First-principles data

Th2Ni7 (No. 166) | DFT (r2SCAN) | magnetic moment per atom: 0.08 Bohr magnetons per atom
La2Pd4ZnGa3 (No. 115) | DFT (r2SCAN) | ρ: 8.31 g/cm³
RbAs2Se4 (P-1) | r²SCAN+rVV10 | effective mass of holes at 7° to the b-axis: 0.63 m_e | hole mass 22° off [101]: 1.4 m_e | hole mass 13° off [10−1]: 2.6 m_e
Fe7SnN2 (No. 123), tin-119 Mössbauer spectra | DFT (r2SCAN) | Sn isomer shift relative to CaSnO3 or SnO2: 1.95 mm/s | QS(Sn): -0.27 mm/s | V_zz at the Sn nucleus: 3.21 ×10²¹ V/m² | EFG asymmetry (Sn): 0.00
Sc6Ga2C (No. 225) | DFT (r2SCAN) | unscreened Drude ħω_p: 2.24 eV | lowest plasmon energy ħω_pl: 14.05 eV | −ε_1/ε_2 at 633 nm: 0.11 | total solar absorptance of an opaque surface: 51 % | visible light transmittance of a 10 nm film: 33 % | average interband contribution to Im(ε) in the 800–2500 nm range: 24
LiSrBO3 (No. 14) | DFT (r2SCAN) | average Bader volume per Li atom: 2.9 Å^3 | average Bader volume per Sr atom: 16.8 Å^3 | average Bader volume per B atom: 1.6 Å^3 | average Bader volume per O atom: 16.3 Å^3
PuHBrCl (No. 160) | hybrid DFT (HSE06) | theoretical direct band gap: 3.22 eV
Na3PuBr6 (No. 146) | r²SCAN+U | E_f: -1.87 eV/atom
Co3TeO8 (No. 166) | r²SCAN+U+rVV10 | spin polarization P of the electric current: -100 %
CaIr2Ga2 (No. 139) | DFT (r2SCAN) | interband part of Im ε(ω) at a photon energy of 3 eV: 13 | interband part of Im ε(ω) at a photon energy of 5 eV: 5.0
Bi2Sn2Te5 (P-3m1) | r²SCAN+rVV10 | B_0: 34 GPa
CsSrBi (P4/nmm) | r²SCAN shifted to the HSE06 gap + SOC | n_o(589 nm): 3.30 | refractive index n_c at 589 nm: 3.23
InGe2SbTe5 (No. 156) | r²SCAN+rVV10 | mean atomic volume: 29.7 Å³ per atom
Ba2Zn3Al4Sn (No. 115) | DFT (r2SCAN) | interband part of Im ε(ω) at a photon energy of 3 eV: 16 | interband part of Im ε(ω) at a photon energy of 5 eV: 5.4
La4PSe3 (No. 65) | r²SCAN+rVV10 | La 5d PDOS at E_F (states/eV/La atom): 0.69 | La 4f PDOS at E_F (states/eV/La atom): 0.14 | P 3p PDOS at E_F (states/eV/P atom): 0.058 | Se 4p PDOS at E_F (states/eV/Se atom): 0.061
NdPdSn (No. 189) | DFT (r2SCAN) | B_0: 95 GPa
Pd3GaBi2 (No. 36) | DFT (r2SCAN) | Bi quadrupolar coupling magnitude: 330 MHz | maximum bismuth nuclear quadrupole resonance (NQR) frequency: 53.3 MHz
Hf6InN (R-3) | DFT (r2SCAN) | Hf 5d electron count per atom (filled states): 2.9 | DOS-weighted average of E − E_F over occupied Hf 5d states: -1.75 eV | In 5s electron count per atom (filled states): 1.1 | DOS-weighted average of E − E_F over occupied In 5s states: -6.45 eV | In 5p electron count per atom (filled states): 2.6 | DOS-weighted average of E − E_F over occupied In 5p states: -2.54 eV
MoPd (Pmma) | DFT (r2SCAN) | absorption cross section per unit volume of a small sphere in water from 400 to 700 nm: 8.9 μm²/μm³ | absorption cross section per unit volume of a small sphere in water from 700 to 1350 nm: 3.1 μm²/μm³
ScZrAg6 (No. 25) | DFT (r2SCAN) | plasma frequency: 3.74 eV | root-mean-square Fermi velocity: 4.32 ×10⁵ m/s | ρ·λ: 16.6 ×10⁻¹⁶ Ω m² | minimum plasma frequency: 3.21 eV | plasma frequency along the direction where it is highest: 4.50 eV | figure of merit ρλ along the optimal transport axis: 11.9 ×10⁻¹⁶ Ω m²
Ca2Ni4CuGe3 (No. 115) | DFT (r2SCAN) | unscreened Drude ħω_p: 4.70 eV | lowest bare plasma energy over all polarisations: 3.81 eV | lowest plasmon energy ħω_pl: 14.58 eV | −ε_1/ε_2 at 633 nm: 0.52 | total solar absorptance of an opaque surface: 36 % | visible light transmittance of a 10 nm film: 34 %
Sr5Pd3 (No. 140) | DFT (r2SCAN) | density of states at the Fermi level: 0.46 per eV per atom
La4SiSb2 (No. 122) | r²SCAN+rVV10 | V_zz at the Sb nucleus: -6.40 ×10²¹ V/m² | EFG asymmetry (Sb): 0.98 | Sb quadrupolar coupling magnitude: 84.0 MHz | maximum antimony nuclear quadrupole resonance (NQR) frequency: 22.3 MHz
Tl2VBr4Cl2 (No. 12) | r²SCAN+U+rVV10 | energy separation to the next valence band of the same spin: 0.10 eV